{"formula": "F doping on the O site in an amorphous Al2O3 capacitor stack with Ru(0001) electrodes on both sides", "case": "in amorphous Al2O3, 4.3 Å from the outermost electrode layer at interface 1, site with 3 Al nearest neighbours, areal density 10.5×10¹³ cm⁻²", "xc": "LAK", "remark": "one site in one model; not checked against measurements", "formation energy at the electrode's Fermi level (against F2 molecules and O2 molecules) [eV]": -0.27}
{"formula": "Cl_O in an amorphous-HfO2 stack with TiN(001) electrodes on both sides", "case": "2.4 Å from the outermost electrode layer at interface 1, site with 2 Hf + 1 Ti nearest neighbours, areal density 8.6×10¹³ cm⁻²", "xc": "HSE06", "remark": "one site in one model; includes a wider rearrangement of the stack; not checked against measurements", "formation energy at the electrode's Fermi level (against Cl2 molecules and O2 molecules) [eV]": 4.60}